According to dielectric-dependent PBE0, amorphous Nb0.6Si0.4O2.3 on monolayer MoTe2 (remark: a learned potential made the glass; this method failed its lab check) has a calculated E_g (insulator) of 6.138 eV.

At the HSE06 with spin–orbit coupling level, the InP/Zn0.5625Mg0.4375S0.4375Te0.5625 heterojunction, (110) orientation, at the in-plane lattice constant of InP shows a valence band lineup (InP measured from Zn0.5625Mg0.4375S0.4375Te0.5625) of 0.219 eV, a calculated band gap of InP of 1.384 eV and a calculated band gap of Zn0.5625Mg0.4375S0.4375Te0.5625 of 2.311 eV.